DFT results

HSE12s gives the (010) surface of IrRh2In3 [Cmmm] (19.7 Å film) a density of states within about 0.2 eV of the Fermi level of 0.346 states/eV per atom. HSE predicts that LaLuCr2CSi2 [Cmcm] has a density of states within about 0.4 eV of the Fermi level of 0.367 states/eV per atom and an energy of mixing from La2Cr2CSi2 and Lu2Cr2CSi2 in the I4/mmm structure of 24.37 meV/atom. MACE-MPA-0 (machine-learned potential) gives a (100)-oriented HfNiGe2 surface [P4/nmm] (9.5 Å film) a surface energy of 1.6 J/m². r²SCAN predicts that Ag incorporated on the Ru sublattice in Ru2B3 [P6_3/mmc] (1 in 16) has a lattice constant a of 2.924 Å, a lattice constant c of 12.80 Å, a mean distance from the doped site to its 7 nearest neighbours of 2.279 Å and a change in volume per atom of 1.247 %. GGA-PBEsol gives ordered Mg0.5Zn0.5RhGa [P-3m1] a density of states within about 0.4 eV of the Fermi level of 0.400 states/eV per atom. GGA-PBEsol gives a (11-20)-oriented ordered BaAgAs0.5Sb0.5 surface [P-6m2] (9.4 Å film) an ionization potential of 3.6 eV. r²SCAN gives a (110)-oriented Cs3IrH6 surface [Fm-3m] (12.7 Å film) a calculated band gap of 2.2 eV. r2SCAN+rVV10 predicts that a (100)-oriented MnFe3Co2 surface [Cmmm] (7.9 Å film) has a calculated band gap of 0.0 eV. GGA-PBEsol gives Sc3Sn3Si2 [P-62m] a volume of 20 Å³ per atom. r²SCAN predicts that a neutral Y vacancy (site 3 of 3) in Y5CS5 [P-1] (33-atom cell) has a density of states within about 0.4 eV of the Fermi level of 0.024 states/eV per atom. HSE gives a (010)-oriented Ag2SiSe3 surface [P2_1/c] (3.4 Å film) an electron affinity of 3.3 eV. r2SCAN+D4 gives a (010)-oriented ordered Cd0.2Zn0.8Te surface [Cm] (8.7 Å film) a surface energy of 0.4 J/m². r²SCAN predicts that the (001) surface of CaPtP [P213] (9.3 Å film) has a density of states within about 0.2 eV of the Fermi level of 0.346 states/eV per atom. r²SCAN predicts that a (001)-oriented TaRu2 surface [I4_1/amd] (6.0 Å film) has a density of states within about 0.2 eV of the Fermi level of 0.965 states/eV per atom. GGA-PBEsol gives a (110)-oriented CaBiO2I surface [Cmcm] (5.2 Å film) an ionization potential of 5.2 eV. HSE gives a (100)-oriented Ga2O3 surface [Pbcn] (7.4 Å film) an ionization potential of 7.5 eV. HSE gives a (010)-oriented LaYNiCu surface [Amm2] (5.6 Å film) a density of states within about 0.2 eV of the Fermi level of 0.741 states/eV per atom. SOGGA11 predicts that Ga substituting for Al in Pt5AlSi [P4/mmm] (1 in 4) has a density of states within about 0.4 eV of the Fermi level of 0.450 states/eV per atom. PET-MAD-S 1.6 (machine-learned potential) predicts that La3Pd3PtGa4 [Imm2] has a transverse speed of sound in a polycrystal of 1.331 km/s and an elastic Debye temperature of 161.3 K. GGA-PBEsol gives CaPtZn2 [R3m] a volume of 20 Å³ per atom. rMS-RPBEl gives a (11-20)-oriented RaSb2O6 surface [P-31m] (8.0 Å film) a calculated band gap of 2.7 eV. GGA-PBEsol gives Pb incorporated on the Mg sublattice (next to 9 In and 3 Mg) in Mg4In3 [P6_3/m] (1 in 16) (remark: doubtful) a substitution energy of 0.4 eV. HSE03 gives N substituting for O (site 3 of 3) in WTi3O8 [C2] (1 in 24) (remark: doubtful: the cells may be in different spin or electronic states, so their differences needn't come from the stated change) a density of states within about 0.4 eV of the Fermi level of 0.150 states/eV per atom, a spin polarisation near the Fermi level of 39.06 %, a net spin moment of the cell of 3.777 μB and a largest spin moment on one atom of 0.663 μB. HSE predicts that a neutral In vacancy (4-fold site) in MgCdIn4O8 [C2/m] (28-atom cell) (remark: doubtful) has a calculated widest gap near the Fermi level of 0.997 eV. PBEsol+D3(BJ) predicts that Sr3Al2SnO9 [P-3m1] (remark: doubtful: it includes the strain energy of another functional's geometry) has a formation energy of -2.7 eV per atom. DFT-LDA predicts that HfSn2S2Te2Se2 [Cm] has a density of states within about 0.4 eV of the Fermi level of 0.340 states/eV per atom. r²SCAN gives a neutral Pt antisite on the Mg site in MgPt5Sn [P4/mmm] (28-atom cell) a density of states within about 0.4 eV of the Fermi level of 0.667 states/eV per atom. r²SCAN gives HfPdCu [P4/mmm] a bulk modulus of 164 GPa. GLLB-SC gives ordered Cd0.8Hg0.2Se0.2Te0.8 [I-4] a mean electron effective mass of 0.06 electron masses. GGA-PBEsol predicts that ordered Y3Ag2Al0.5Ga0.5 [C2/m] has a formation energy of -0.4 eV per atom. optB88-vdW gives a sheet of InAlTe3 [R3m] (2 layers) a cleavage energy of 0.4 J/m². GGA-PBEsol gives a neutral Ta antisite on the Ti site in Ti2TaB6 [P-31m] (54-atom cell) a density of states within about 0.4 eV of the Fermi level of 0.220 states/eV per atom.